First-principles data

Sr3Ga3NbSi2O14 [P321] was studied in r2SCAN, where its magnetic moment per atom equals 0.0 μ_B/atom.
cubic LiMgP [P-43m, No. 215] was studied in r2SCAN, where its magnetic moment per atom equals 0.0 μ_B/atom.
Within r2SCAN, hexagonal Zr2V3Ni [P63/mmc, No. 194] is found to have a magnetic moment per atom of 0.0 μ_B/atom.
Within r2SCAN, monoclinic Er3Co2Ge4 [C2/m, No. 12] (remark: 4f moments left out) is found to have a magnetic moment per atom of 0.0 μ_B/atom.
Within r2SCAN, CaZrAs2 [R-3m] is found to have a magnetic moment per atom of 0.0 μ_B/atom.
hexagonal ordered Na0.5Li0.5O [P63/mmc, No. 194] was studied in r2SCANh, where its magnetic moment per atom equals 0.0 μ_B/atom.
3C-aluminum nitride was studied in HSE06, where its magnetic moment per atom equals 0.0 μ_B/atom.
Within r2SCAN+U, cubic Ni2TiO4 (nickel orthotitanate) [Fd-3m, No. 227] is found to have a magnetic moment per atom of 0.6 μ_B/atom.
Within r2SCANh, monoclinic Ca2Ti3O8 [C2/m, No. 12] is found to have a magnetic moment per atom of 0.0 μ_B/atom.
rhombohedral Lu3Mg2CrS8 [R-3m, No. 166] was studied in r2SCAN, where its magnetic moment per atom equals 0.0 μ_B/atom.
Within HSE06, monoclinic Mg2Ge2As3P [C2, No. 5] is found to have a magnetic moment per atom of 0.0 μ_B/atom.
Ag2BeSnTe4 [I-4] was studied in r2SCAN, where its magnetic moment per atom equals 0.0 μ_B/atom.
rhombohedral Ba3NiO4 [R-3c, No. 167] was studied in r2SCAN (remark: the magnetic order is undecided), where its magnetic moment per atom equals 0.2 μ_B/atom.
tetragonal CsCdP [P4/nmm, No. 129] was studied in HSE06, where its magnetic moment per atom equals 0.0 μ_B/atom.
Ba2HfS4 [I4/mmm] was studied in r2SCAN+rVV10, where its magnetic moment per atom equals 0.0 μ_B/atom.
hexagonal Mg3FeAl3Ge2 [P-62m, No. 189] was studied in r2SCAN, where its magnetic moment per atom equals 0.0 μ_B/atom.
triclinic CuNi3O6 [P-1, No. 2] was studied in r2SCANh (remark: the magnetic order is undecided), where its magnetic moment per atom equals 0.1 μ_B/atom.
rhombohedral La2NiTiO6 [R-3, No. 148] was studied in r2SCAN+U, where its magnetic moment per atom equals 0.0 μ_B/atom.
Within r2SCAN+rVV10, triclinic Hg2CdO2(SO4) [P-1, No. 2] is found to have a magnetic moment per atom of 0.0 μ_B/atom.
tetragonal FeTiTaO6 [P42nm, No. 102] was studied in r2SCAN+U, where its magnetic moment per atom equals 0.0 μ_B/atom.
La2InTe [Fm-3m] was studied in r2SCAN, where its magnetic moment per atom equals 0.1 μ_B/atom.
Li3Zn [Fm-3m] was studied in r2SCAN+rVV10, where its magnetic moment per atom equals 0.0 μ_B/atom.
cubic Pt2ZrSn [Fm-3m, No. 225] was studied in r2SCAN, where its magnetic moment per atom equals 0.0 μ_B/atom.
orthorhombic Ca3Au2Ge3 [Cmcm, No. 63] was studied in r2SCAN, where its magnetic moment per atom equals 0.0 μ_B/atom.